DFT results

formula, symmetry, method, result
Zn5Ag3Sr2, P-4m2, DFT (r2SCAN), "electrons per atom (filled shells, Ag 4d) 9.9; band centre from the Fermi level (filled shells, Ag 4d) -5.05 eV; electrons per atom (filled shells, Zn 3d) 10; band centre from the Fermi level (filled shells, Zn 3d) -7.41 eV"
Zr6PdTe2, P-62m, DFT (r2SCAN), "electrons per atom (filled shells, Te 5p) 4.2; band centre from the Fermi level (filled shells, Te 5p) -5.15 eV"
VOHCl, R3m, r2SCAN+U+rVV10, "electrons per atom (filled shells, Cl 3p) 5.5; band centre from the valence band top (filled shells, Cl 3p) -4.62 eV"
AlP3, R-3m, DFT (r2SCAN), "electrons per atom (filled shells, Al 3p) 1.8; electrons per atom (filled shells, P 3p) 3.5; band centre from the Fermi level (filled shells, P 3p) -3.92 eV"
Al4PtIrBa2, Amm2, DFT (r2SCAN), "electrons per atom (filled shells, Al 3p) 2.4; band centre from the Fermi level (filled shells, Al 3p) -2.96 eV"
Rb3NpGe2O8, C2/m, r2SCAN+U, "electrons per atom (filled shells, Ge 4s) 0.5; band centre from the valence band top (filled shells, Ge 4s) -6.98 eV; electrons per atom (filled shells, Ge 4p) 1.0; band centre from the valence band top (filled shells, Ge 4p) -4.00 eV; electrons per atom (filled shells, O 2p) 4.9; band centre from the valence band top (filled shells, O 2p) -2.42 eV"
MnLa2BaS5, I4/mcm, DFT (r2SCAN), "electrons per atom (filled shells, Ba 5p) 6.0; band centre from the valence band top (filled shells, Ba 5p) -12.73 eV; electrons per atom (filled shells, La 5d) 1.8; electrons per atom (filled shells, La 4f) 0.2; band centre from the valence band top (filled shells, La 4f) -1.72 eV; electrons per atom (filled shells, Mn 3d) 5.4"
Sc4GeCSb, Cmcm, DFT (r2SCAN), "electrons per atom (filled shells, C 2p) 3.5; band centre from the Fermi level (filled shells, C 2p) -3.19 eV; electrons per atom (filled shells, Sb 5s) 1.6; band centre from the Fermi level (filled shells, Sb 5s) -10.30 eV; electrons per atom (filled shells, Sb 5p) 4.0; band centre from the Fermi level (filled shells, Sb 5p) -3.51 eV"
FeBiEu2O7, Imma, r2SCAN+U, "electrons per atom (filled shells, Eu 5d) 1.0; band centre from the Fermi level (filled shells, Eu 5d) -3.66 eV; electrons per atom (filled shells, Eu 4f) 6.3; band centre from the Fermi level (filled shells, Eu 4f) -1.30 eV; electrons per atom (filled shells, Bi 6s) 1.0; band centre from the Fermi level (filled shells, Bi 6s) -10.03 eV"
K2ScNpSe4, P2/m, r2SCAN+rVV10, "electrons per atom (filled shells, K 3p) 6.0; band centre from the valence band top (filled shells, K 3p) -14.76 eV; electrons per atom (filled shells, Sc 3d) 1.5; electrons per atom (filled shells, Np 6d) 2.0; electrons per atom (filled shells, Np 5f) 4.2; band centre from the valence band top (filled shells, Np 5f) -0.78 eV"
InPd3Ba4, Pmm2, DFT (r2SCAN), "electrons per atom (filled shells, Ba 5p) 6.0; band centre from the Fermi level (filled shells, Ba 5p) -14.06 eV; electrons per atom (filled shells, Pd 4d) 9.6; band centre from the Fermi level (filled shells, Pd 4d) -2.53 eV; electrons per atom (filled shells, In 5s) 1.6; band centre from the Fermi level (filled shells, In 5s) -5.32 eV"
C8H5NO2, P-1, r2SCAN+rVV10, "electrons per atom (filled shells, C 2p) 2.6; band centre from the valence band top (filled shells, C 2p) -5.13 eV; electrons per atom (filled shells, H 1s) 0.6; band centre from the valence band top (filled shells, H 1s) -5.74 eV; electrons per atom (filled shells, O 2p) 4.6; band centre from the valence band top (filled shells, O 2p) -4.03 eV"
AgMg14Sc, P4/mmm, DFT (r2SCAN), "electrons per atom (filled shells, Sc 3d) 2.4; band centre from the Fermi level (filled shells, Sc 3d) -1.00 eV; electrons per atom (filled shells, Ag 4d) 9.9; band centre from the Fermi level (filled shells, Ag 4d) -5.35 eV"
Sc5Ti5Sn6, Amm2, DFT (r2SCAN), "electrons per atom (filled shells, Sc 3d) 1.9; band centre from the Fermi level (filled shells, Sc 3d) -1.36 eV; electrons per atom (filled shells, Ti 3d) 2.9; band centre from the Fermi level (filled shells, Ti 3d) -1.40 eV; electrons per atom (filled shells, Sn 5s) 1.4; band centre from the Fermi level (filled shells, Sn 5s) -7.87 eV"
CuHP2O6, C2/c, r2SCAN+rVV10, "electrons per atom (filled shells, O 2p) 4.7; band centre from the valence band top (filled shells, O 2p) -6.07 eV"
fluorite protactinium dioxide, -, DFT (r2SCAN), "electrons per atom (filled shells, Pa 6d) 1.5; band centre from the Fermi level (filled shells, Pa 6d) -7.06 eV; electrons per atom (filled shells, Pa 5f) 1.7; band centre from the Fermi level (filled shells, Pa 5f) -3.00 eV; electrons per atom (filled shells, O 2p) 4.6; band centre from the Fermi level (filled shells, O 2p) -6.27 eV"
K2YCO7P, P2_1/m, DFT (r2SCAN), "electrons per atom (filled shells, K 3p) 6.0; band centre from the valence band top (filled shells, K 3p) -11.60 eV; electrons per atom (filled shells, Y 4d) 1.1; band centre from the valence band top (filled shells, Y 4d) -3.53 eV; electrons per atom (filled shells, C 2p) 1.4; band centre from the valence band top (filled shells, C 2p) -5.40 eV"
La6Ir3Au, P21/m, DFT (r2SCAN), "electrons per atom (filled shells, Au 5d) 9.6; band centre from the Fermi level (filled shells, Au 5d) -4.88 eV"
UCe2As2N2, C2/m, DFT (r2SCAN), "electrons per atom (filled shells, U 5f) 2.8; band centre from the Fermi level (filled shells, U 5f) -2.44 eV; electrons per atom (filled shells, As 4s) 1.5; band centre from the Fermi level (filled shells, As 4s) -10.31 eV; electrons per atom (filled shells, As 4p) 3.7; band centre from the Fermi level (filled shells, As 4p) -2.24 eV"
Zn7Pt4Ba3, C2/m, DFT (r2SCAN), "electrons per atom (filled shells, Ba 5p) 6.0; band centre from the Fermi level (filled shells, Ba 5p) -13.98 eV; electrons per atom (filled shells, Pt 5d) 9.4; band centre from the Fermi level (filled shells, Pt 5d) -3.20 eV; electrons per atom (filled shells, Zn 3d) 10; band centre from the Fermi level (filled shells, Zn 3d) -7.51 eV"
Co2Y5Te2, Cmcm, r2SCAN+rVV10, "electrons per atom (filled shells, Te 5p) 4.5; band centre from the Fermi level (filled shells, Te 5p) -4.18 eV"
Mn2In2O7, Fd-3m, r2SCAN+U, "electrons per atom (filled shells, O 2p) 4.9; band centre from the valence band top (filled shells, O 2p) -2.77 eV"
TlNa2Cl5, Cmcm, r2SCAN+rVV10, "electrons per atom (filled shells, Tl 6s) 1.0; band centre from the valence band top (filled shells, Tl 6s) -5.79 eV; electrons per atom (filled shells, Tl 6p) 1.3; electrons per atom (filled shells, Cl 3p) 5.5; band centre from the valence band top (filled shells, Cl 3p) -1.34 eV"
Zn7Ni5Ca, Imm2, DFT (r2SCAN), "electrons per atom (filled shells, Ni 3d) 9.0; band centre from the Fermi level (filled shells, Ni 3d) -1.77 eV; electrons per atom (filled shells, Zn 3d) 10; band centre from the Fermi level (filled shells, Zn 3d) -7.48 eV"
SrY2Se3, P-3m1, r2SCAN+rVV10, "electrons per atom (filled shells, Y 4d) 2.2; electrons per atom (filled shells, Se 4p) 4.8; band centre from the Fermi level (filled shells, Se 4p) -4.92 eV"
Tm5Si3C, P6_3/mcm, DFT (r2SCAN), "electrons per atom (filled shells, Tm 5d) 2.0; electrons per atom (filled shells, Si 3p) 3.1; band centre from the Fermi level (filled shells, Si 3p) -1.96 eV; electrons per atom (filled shells, C 2p) 3.3; band centre from the Fermi level (filled shells, C 2p) -1.83 eV"
Ni9FeGe2, P4/mmm, DFT (r2SCAN), "electrons per atom (filled shells, Fe 3d) 6.5; band centre from the Fermi level (filled shells, Fe 3d) -3.80 eV; electrons per atom (filled shells, Ni 3d) 8.8; band centre from the Fermi level (filled shells, Ni 3d) -2.20 eV; electrons per atom (filled shells, Ge 4s) 1.5; band centre from the Fermi level (filled shells, Ge 4s) -9.86 eV"
Cd2KIO6, R3, DFT (r2SCAN), "electrons per atom (filled shells, O 2p) 5.1; band centre from the valence band top (filled shells, O 2p) -2.18 eV"
Zn3Pt4Ba2Ge, P-4m2, DFT (r2SCAN), "electrons per atom (filled shells, Ge 4s) 1.7; band centre from the Fermi level (filled shells, Ge 4s) -8.64 eV; electrons per atom (filled shells, Ge 4p) 3.1; band centre from the Fermi level (filled shells, Ge 4p) -3.47 eV"
LiTlZrSe3, P21/m, r2SCAN+rVV10, "electrons per atom (filled shells, Tl 6s) 1.9; band centre from the valence band top (filled shells, Tl 6s) -4.54 eV; electrons per atom (filled shells, Tl 6p) 0.9; electrons per atom (filled shells, Zr 4d) 2.6; electrons per atom (filled shells, Se 4p) 4.7; band centre from the valence band top (filled shells, Se 4p) -2.28 eV"
C11H11ClN2O3, P-1, r2SCAN+rVV10, "electrons per atom (filled shells, N 2p) 3.5; band centre from the valence band top (filled shells, N 2p) -4.10 eV; electrons per atom (filled shells, Cl 3p) 5.1; band centre from the valence band top (filled shells, Cl 3p) -3.20 eV"
Al2HgTe3S, P1, r2SCAN+rVV10, "electrons per atom (filled shells, Hg 5d) 10; band centre from the valence band top (filled shells, Hg 5d) -6.56 eV; electrons per atom (filled shells, Al 3p) 1.8; electrons per atom (filled shells, Te 5s) 1.7; band centre from the valence band top (filled shells, Te 5s) -10.67 eV; electrons per atom (filled shells, Te 5p) 4.5"